Simulation summary

With PBE+D3(BJ), we obtain for Si at a substitutional site in Se (P3121) (sublattice concentration 1/27) a lattice constant a of 4.022 Å, a lattice parameter c of 5.054 Å, an average distance from the dopant site to its 2 nearest neighbors of 2.424 Å and a ΔV_atom/V_atom of -3.368 %.
Calculations on Nb substituting for Sb in costibite CoSbS (Pmn21) (sublattice concentration 1/8) with DFT (PBEsol) yield a lattice constant a of 3.593 Å, a lattice parameter b of 4.754 Å, a lattice parameter c of 5.741 Å, an average distance from the dopant site to its 4 nearest neighbors of 2.383 Å and a ΔV_atom/V_atom of -0.558 %.
Calculations on O substituting for N in VN (P63/mmc) (5.56% O) with DFT (r2SCAN) yield a lattice constant a of 2.756 Å, a lattice parameter c of 5.176 Å, an average distance from the dopant site to its 6 nearest neighbors of 2.089 Å and a ΔV_atom/V_atom of 0.190 %.
Calculations on Ga3Al3P2As4 (Cm) with DFT (PBE) yield a lattice constant a of 13.27 Å, a lattice parameter b of 4.004 Å, a lattice parameter c of 11.32 Å and a cell angle beta (conventional cell) of 115.2 °.
With PBE+D3(BJ), we obtain for SnSSe (P-3m1) a lattice constant a of 3.754 Å and a lattice parameter c of 11.81 Å. When SnSSe (P-3m1) is measured, a = 3.716 Å (CdI2 type (C6)).
Calculations on Nb substituting for Zr in C15 ZrV2 (sublattice concentration 1/8) with DFT (PBEsol) yield a lattice constant a of 7.234 Å, an average distance from the dopant site to its 16 nearest neighbors of 2.998 Å and a ΔV_atom/V_atom of -0.983 %.
Calculations on Mg3CdZn2Se6 (P3m1) with DFT (r2SCAN) yield a lattice constant a of 4.155 Å and a lattice parameter c of 20.44 Å.
With DFT (PBEsol), we obtain for Zn substituting for Au (site 2 of 2) in Au3Cu3Sn2 (Amm2) (8.33% Zn-doped) a lattice constant a of 4.242 Å, a lattice parameter b of 5.867 Å, a lattice parameter c of 10.65 Å, an average distance from the dopant site to its 12 nearest neighbors of 2.873 Å and a ΔV_atom/V_atom of 0.246 %.
With DFT (PBE), we obtain for In substituting for Pb (site 2 of 4) in Pb6SSe5 (P2/m) (8.33% In-doped) a lattice constant a of 7.541 Å, a lattice parameter b of 4.355 Å, a lattice parameter c of 10.67 Å, an average distance from the dopant site to its 6 nearest neighbors of 3.027 Å and a ΔV_atom/V_atom of -1.202 %.
Calculations on In substituting for Ge in Sc2Ge2Te5 (P-3m1) (1 in 8) with rVV10 yield a lattice constant a of 4.239 Å, a lattice parameter c of 17.32 Å, an average distance from the dopant site to its 6 nearest neighbors of 3.127 Å and a ΔV_atom/V_atom of 0.656 %.
Calculations on La substituting for Ba (site 1 of 2) in BaNbO3 (P63/mmc) (sublattice concentration 1/6) with DFT-LDA yield a lattice constant a of 5.803 Å, a lattice parameter c of 13.91 Å, an average distance from the dopant site to its 12 nearest neighbors of 2.886 Å and a ΔV_atom/V_atom of -0.844 %.
Calculations on N substituting for S (site 4 of 4) in NbMo3S8 (Imm2) (6.25% N-doped) with PBE+D3(BJ) yield a lattice constant a of 3.178 Å, a lattice parameter b of 23.94 Å, a lattice parameter c of 5.511 Å, an average distance from the dopant site to its 3 nearest neighbors of 1.997 Å and a ΔV_atom/V_atom of -0.418 %.